We ran PBE+D3(BJ) on Sn₃CdO₄ (#38) and found that its volume is 17 Å³ per atom.

We ran DFT-PBEsol on K₂ClBr (#166) and found that its volume is 33 Å³ per atom.

When Nb₂Ta₃Si₄C (#44) is calculated with optB88-vdW, the volume is 16 Å³ per atom.

We ran PET-OMat-S (machine-learned potential) on Ag₃Pt (#221) and found that its volume is 17 Å³ per atom.

When Ga2PAs (P3m1) is calculated with GFN1-xTB (tight binding), the volume is 23 Å³ per atom.

When BiFeI (#31) is calculated with PET-OMat-S (machine-learned potential), the volume is 25 Å³ per atom.

We ran revPBE on zinc-blende SnGe and found that its volume is 31 Å³ per atom.

We ran PET-MAD-S 1.6+D3(BJ) (machine-learned potential) on ZnCd₃Te₄ (#215) and found that its volume is 33 Å³ per atom.